Compound; Space group; System; Theory; Remark; Result
Rh; Fm-3m; vacancy-mediated Co diffusion, on Rh's site, paired with a vacancy of Rh; PBEsol on r2SCAN geometries; the same calculation in r2SCAN missed its lab check on differences between solutes; "intrinsic diffusion activation energy (equilibrium vacancies) 3.92 eV; activation energy of diffusion at a fixed vacancy concentration 1.75 eV"
4H-CSi; -; Ga_Si–V_C, on the hexagonal site of Si and the quasi-cubic site of C, net spin 1 μB at charge 0 and 0 μB at charge -1, in a metastable form at charge 0; HISS; "a lower electronic state was found; such values missed their lab check"; "energy released on relaxing charge state 0 from the equilibrium geometry of charge state -1 to its own 0.73 eV; Huang–Rhys factor S for relaxation in charge state 0 from the geometry of charge state -1 22; effective mode energy in charge state 0, one-dimensional 0/-1 configuration coordinate 30 meV; energy released on relaxing charge state -1 from the equilibrium geometry of charge state 0 to its own 0.66 eV; Huang–Rhys factor S for relaxation in charge state -1 from the geometry of charge state 0 17; effective mode energy in charge state -1, one-dimensional 0/-1 configuration coordinate 34 meV"
an isolated pair of neutral Ar and V atoms; -; lowest electronic state found, classical scattering by the repulsive part of the potential, by centre-of-mass energy; scalar-relativistic LDA; not checked against measurements; "momentum transfer cross-section σmt at a collision energy of 100 eV 3.29 Å²; momentum transfer cross-section σmt at a collision energy of 300 eV 1.90 Å²; momentum transfer cross-section σmt at a collision energy of 1000 eV 0.936 Å²; momentum transfer cross-section σmt at a collision energy of 3000 eV 0.427 Å²"
Hf0.5Zr0.5O2 in the tetragonal P42/nmc structure with Ca replacing 3.12% of the cations, charge-balanced by vacancies on 1.56% of the O sites; -; clamped to the polar phase's (001) plane at -1% biaxial strain, in its own lowest orientation, one quasi-random Zr16Hf15CaO63 cell; DFT (LDA); not checked against measurements; calculated energy gap (counting any defect levels) 4.0 eV
Si4O5N2/Si(001) stack; -; "added O atom (bonded to 1 H at 0.97 Å and 1 Si at 1.63 Å with an angle of 120°; 0.3 Å into the amorphous Si4O5N2 from the interface) at a Si dangling bond (backed by three Si, a model of the Pb1 centre) with added OH (charge 0; 0.1 Å into the amorphous Si4O5N2 from the interface) in a stack"; PBEsol ΔSCF on HSE06 geometries; "atoms' shifts narrowly missed their lab check; one small model of the interface"; "core-level shift (CLS) of O 1s from its mean binding energy inside the pristine (defect-free) amorphous Si4O5N2 -1.35 eV; initial-state component of the O 1s binding-energy shift, referenced to the average peak position inside the pristine a-Si4O5N2 -0.70 eV; screening contribution to the O 1s binding-energy shift with respect to the average inside the a-Si4O5N2 without the defect -0.65 eV"
amorphous Ta2O5 surface bearing 4.7 OH groups per nm²; -; full inhibitor layer of trimethoxy(propyl)silane (bound by Si(nPr)(OMe)3 + H* → SiC5H13O2* + CH4O), 1.27 nm² cell, 1.6 molecules per nm²; HSE06-D3(BJ)//r2SCAN+rVV10; "r2SCAN+rVV10 missed its lab check on layers' densities and losses; one patch of a glass that a learned potential made; the slab has a lower form"; "mean ΔEr per molecule -1.36 eV; reaction energy for re-adsorption of the most weakly bound molecule -1.15 eV"
substitutional P at the Nb site 4.1 Å below the Si-terminated NbSi2(10-12) surface; -; P relaxes off the site; BEEF-vdW on rescaled rev-vdW-DF2 geometries; "the same calculation in rev-vdW-DF2 missed its lab check on pure metals; metastable, as a structure with a displaced host atom lies lower"; substitution energy E_sub with PH3 gas minus 3/2 H2 as the P reservoir and solid Nb as the Nb reservoir 3.81 eV
amorphous In-Ga-Zn oxide (In:Ga:Zn = 1:3:2); -; "Ga atom (with a share of the trapped electrons; neighbours O at 1.87, 1.98 and 1.99 Å; nearest metal Ga at 2.53 Å; 1.4 Å from the defect) at an O vacancy (charge 0; the missing O was bonded to 3 Ga; nearest metals Ga at 1.4 Å, Ga at 1.6 Å, Ga at 3.3 Å, Zn at 3.3 Å and Zn at 3.3 Å)"; DFT (r2SCAN); a learned potential made the glass; change in s-orbital occupation in the atomic sphere relative to the same atom in the defect-free structure 0.11